According to transition-state theory on r²SCAN+rVV10, the reaction O-H* + PH3 → O-PH2* + H2 on methylated amorphous SiO2 (a model of SiOCH), with 2.8 Si-CH3 and 1.4 OH per nm² (1.45 nm² cell, gas at 10 Pa) (remark: not checked against measurements; one patch of a glass that a learned potential made; the slab may have a lower form) has a lg(A/s⁻¹), desorption of the gaseous product, T = 250 °C of 12.0 and a log10(k_des/s⁻¹) of the gaseous product at 250 °C of 12.6.